First-principles data

| Crystal | Space group | Functional | Compression modulus [GPa] |
|---|---|---|---|
| ZrSnSe4 | P2/m | optB88-vdW | 32 |